Simulation summary

Within r2SCAN+rVV10, BaCaSi [Pnma] is found to have a volume per atom of 33 Å3/atom.

half-Heusler VRuSb was studied in r2SCAN, where its ρ equals 8.39 g cm⁻³, its energy relative to the most stable decomposition products equals 14 meV atom⁻¹ and its crystal binding energy relative to isolated atoms equals 4.82 eV atom⁻¹.

Within r2SCAN+rVV10, strontium peroxide [I4/mmm] is found to have a total magnetic moment per atom of 0.0 μ_B/atom.

The (111) surface of Ca2BiMnO6 [P-1] was studied in r2SCAN (remark: perhaps lowered by a distortion), where its surface energy γ equals 0.8 J/m^2.